First-principles data

| compound | system | functional | remark | IAO charge on the central Mo atom [e] | partial charge on the leaving oxygen from intrinsic atomic orbital analysis [e] |
|---|---|---|---|---|---|
| second transition state for Mo–O bond breaking in MoO3 wet etching by aqueous F⁻ (cluster model MoO2(OH)-OMoO2OH) | 3 further explicit waters, etchant at 1 mol/L, a path on which the metal first binds the new group; at this point: Mo-O breaks | ωB97M-V/SMD//B3LYP-D4 | the vibrations don't confirm a saddle | 1.95 | -0.78 |